{"compound": "ZrVSn", "space_group": "P4/nmm, tetragonal", "system": "same cell size and shape as ZrTiSn", "method": "HSE06", "electronic density of states near the Fermi level (within about 0.2 eV) [states/eV per atom]": 0.435}
{"compound": "Fe2Ni3Pt", "space_group": "P4/mmm, tetragonal", "method": "PBEsol", "remark": "without LO-TO splitting", "highest optical phonon frequency at Γ [cm⁻¹]": 289}
{"compound": "Ti5NbN6", "space_group": "P-3m1, trigonal", "method": "GFN1-xTB (tight binding)", "softest optical mode frequency at q = 0 (negative if unstable) [cm⁻¹]": 68.17}
{"compound": "GaAlAsSb", "space_group": "Pmm2, orthorhombic", "system": "-0.8% (001) biaxial strain", "method": "SG4", "remark": "doubtful: the gap is so narrow that the bands may be crossed or inverted", "calculated band gap E_g [eV]": 0.1}
{"compound": "MgGeAs2O8", "space_group": "C2/m, monoclinic", "system": "same cell size and shape as MgGeP2O8", "method": "PBEsol", "calculated E_g (direct) [eV]": 2.349}
{"compound": "zinc germanate (Zn2GeO4)", "space_group": "Imma, orthorhombic", "system": "same cell size and shape as Zn2ZrO4", "method": "HISS", "softest optical mode frequency at q = 0 (negative if unstable) [cm⁻¹]": -84.89}
{"compound": "zinc gallium telluride (ZnGa2Te4)", "space_group": "R-3m, rhombohedral", "method": "r2SCAN", "calculated E_g (direct) [eV]": 0.542, "experimental value": "ZnGa2Te4 (defect chalcopyrite, I-4): band gap = 1.35 eV (298 K, structure assignment uncertain)"}
{"compound": "Sc3B4", "space_group": "Immm", "method": "HSE06", "calculated band gap E_g [eV]": 0.0}
{"compound": "LaAg2Ga2", "space_group": "I4/mmm, tetragonal", "method": "HSE12s", "bulk modulus [GPa]": 76}
{"compound": "BaRuFeSe6", "space_group": "P312, trigonal", "method": "r2SCAN", "remark": "doubtful: it relaxed to a cell whose proportions differ from the given one's by over 8%", "c44 [GPa]": 0.55, "max. atomic spin moment m_s [Bohr magnetons]": 2.921}
{"compound": "Pb6SSe5", "space_group": "C2/m, monoclinic", "system": "(100) in-plane biaxial strain of +1%, no out-of-plane cell relaxation", "method": "r2SCAN", "softest optical mode frequency at q = 0 (negative if unstable) [cm⁻¹]": -30.25}
{"compound": "LaCuO3", "space_group": "R-3c, rhombohedral", "method": "HSEsol", "electronic density of states near the Fermi level (within about 0.4 eV) [states/eV per atom]": 0.176}
{"compound": "Ag2HgSnTe4", "space_group": "I-42m, tetragonal", "method": "r2SCAN", "lattice parameter a [angstrom]": 6.474, "c-axis lattice parameter [angstrom]": 12.98, "D_calc [g/cc]": 6.383, "mean NN distance [angstrom]": 2.791}
{"compound": "CaTi2O4-type magnesium aluminate", "system": "+0.5% uniaxial deformation along [001]", "method": "MACE-MPA-0 (machine-learned potential)", "energy relative to the unstrained structure [meV/atom]": 0.232, "uniaxial stress (tension positive) [GPa]": 1.692}
{"compound": "TiSi3C4", "space_group": "Amm2", "system": "-1% biaxial strain in the (001) plane", "method": "PET-OMat-S (machine-learned potential)", "average volume per atom [A^3/atom]": 11}
{"compound": "GaInNAs", "space_group": "Pmn21, orthorhombic", "method": "PBEsol", "formation energy per atom [eV/atom]": -0.1}